Calculated properties

Task: estimate the perturbation theory (r2SCAN) result for Pb2 S1 Se1 (space group R-3m).
Answer: optical dielectric constant (AMSET input) 15.4

Q: What does perturbation theory (r2SCAN) give for CuAu-ordered GaAlAs2?
A: The optical dielectric constant (AMSET input) is 9.7.

Q: What does perturbation theory (r2SCAN) give for Ge1 Sn1 Te2 (space group R3m)?
A: The optical dielectric constant (AMSET input) is 39.5.

Task: estimate the perturbation theory (r2SCAN) result for Ag2 Mg1 Si1 Te4 (space group I-4) (temperature: 900, bands: hse06, carriers: holes, doping: 19).
Answer: optical dielectric constant (AMSET input) 7.9

Q: What does perturbation theory (r2SCAN) give for Cd1 S4 Zn3 (space group P-43m)?
A: The optical dielectric constant (AMSET input) is 5.5.

Task: estimate the perturbation theory (r2SCAN) result for Cd4 Na1 P3 (space group R-3m).
Answer: optical dielectric constant (AMSET input) 11.5

Q: What does perturbation theory (r2SCAN) give for Cu2 Se3 Ti1 (space group C2/m)?
A: The optical dielectric constant (AMSET input) is 15.7.

Task: estimate the perturbation theory (r2SCAN) result for Ba3(BO3)As (space group P63/mmc).
Answer: optical dielectric constant (AMSET input) 4.8

Task: estimate the perturbation theory (r2SCAN) result for S1 Si1 Te1 (space group P-1) (temperature: 600, bands: hse06, carriers: holes, doping: 19).
Answer: optical dielectric constant (AMSET input) 4.9

Q: What does perturbation theory (r2SCAN) give for F3 La1 (space group P63/mmc)?
A: The optical dielectric constant (AMSET input) is 2.8.

Q: What does perturbation theory (r2SCAN) give for Y6TeO12 (space group R-3)?
A: The optical dielectric constant (AMSET input) is 3.9.

Q: What does perturbation theory (r2SCAN) give for Ge1 In1 Se1 (space group R-3m) (temperature: 600, bands: hse06, carriers: holes, doping: 19)?
A: The optical dielectric constant (AMSET input) is 9.1.

Task: estimate the perturbation theory (r2SCAN) result for BaIn2Sb4 (space group Pnma).
Answer: optical dielectric constant (AMSET input) 19.7

Q: What does perturbation theory (r2SCAN) give for Al1 Bi2 Br1 Se4 (space group C2/m)?
A: The optical dielectric constant (AMSET input) is 9.5.

Q: What does perturbation theory (r2SCAN) give for Bi1 O6 Pd1 Sb1 (space group P312)?
A: The optical dielectric constant (AMSET input) is 6.9.

Task: estimate the perturbation theory (r2SCAN) result for Cd2ZnS3 (space group Cmc21) (temperature: 600, bands: hse06, carriers: electrons, doping: 19).
Answer: optical dielectric constant (AMSET input) 5.4